Computed values

| crystal | space group | theory | formation energy per atom [eV/atom] |
|---|---|---|---|
| orthorhombic RuBrF₃ | Cmmm | r²SCAN+rVV10 | -1.55 |
| trigonal TlCeCoF₆ | P3̄1c | r²SCAN+U | -3.08 |
| orthorhombic Ta₂Ni₃Ru₃ | Pmmm | r²SCAN | -0.30 |
| tetragonal CoNi₁₂Ge₃ | P4/mmm | r²SCAN | -0.17 |
| orthorhombic Cs₂NbO₄H | Cmc2₁ | r²SCAN | -2.21 |
| orthorhombic TiV₃Mn₄ | Pmmm | r²SCAN | -0.20 |
| K2CaRhO4 | P2/m | r²SCAN | -1.74 |
| trigonal LaBiO₂S | P3m1 | r²SCAN | -2.21 |